Computed values

Formula; Symmetry; Theory; Result
CsMnP4O12; P2_1; DFT-HSE06; calculated smallest direct gap 3.59 eV
ZrCu4Al8; I4/mmm; DFT-r2SCAN; compression modulus 125 GPa